Calculated properties

Task: estimate the DFT-r2SCAN result for Pt<sub>4</sub>Pd<sub>4</sub>Mo [I4/mmm].
Answer: field gradient Vzz (Pt) 11.2 ×10²¹ V/m² and field gradient's asymmetry (Pt) 0.16

Task: estimate the r2SCAN+rVV10 result for ordered Cs<sub>1.5</sub>Rb<sub>0.5</sub>AuAs [Pm].
Answer: field gradient Vzz (Au) -53.5 ×10²¹ V/m² and field gradient's asymmetry (Au) 0.03

Task: estimate the DFT-r2SCAN result for In<sub>2</sub>AuPtSr [P4/nmm].
Answer: field gradient Vzz (Au) 9.08 ×10²¹ V/m², field gradient's asymmetry (Au) 0.00, quadrupole coupling size (Au) 120 MHz and highest NQR line (Au) 60.1 MHz

Q: What does DFT-r2SCAN give for La5Mg4Ga4 [I4/m]?
A: The field gradient Vzz (Mg) is 0.96 ×10²¹ V/m², the field gradient's asymmetry (Mg) is 0.18, the quadrupole coupling size (Mg) is 4.63 MHz, the highest NQR line (Mg) is 1.38 MHz, the field gradient Vzz (Ga) is 3.98 ×10²¹ V/m² and the field gradient's asymmetry (Ga) is 0.60.

Task: estimate the DFT-r2SCAN result for SrZnIrO5 [C2/c].
Answer: field gradient Vzz (Ir) 12.7 ×10²¹ V/m², field gradient's asymmetry (Ir) 0.28, quadrupole coupling size (Ir) 250 MHz and highest NQR line (Ir) 127 MHz

Q: What does DFT-r2SCAN give for AcIrZn [P63/mmc]?
A: The field gradient Vzz (Ir) is 19.4 ×10²¹ V/m², the field gradient's asymmetry (Ir) is 0.00, the quadrupole coupling size (Ir) is 382 MHz and the highest NQR line (Ir) is 191 MHz.

Task: estimate the DFT-r2SCAN result for ZnAu<sub>2</sub>Ag<sub>5</sub> [Pbam].
Answer: field gradient Vzz (Au) -4.31 ×10²¹ V/m², field gradient's asymmetry (Au) 0.02, quadrupole coupling size (Au) 57.0 MHz and highest NQR line (Au) 28.5 MHz

Q: What does r2SCAN+rVV10 give for Ac2Rh [R-3m]?
A: The field gradient Vzz (Ac) is 11.9 ×10²¹ V/m², the field gradient's asymmetry (Ac) is 0.00, the field gradient Vzz (Rh) is -1.46 ×10²¹ V/m² and the field gradient's asymmetry (Rh) is 0.00.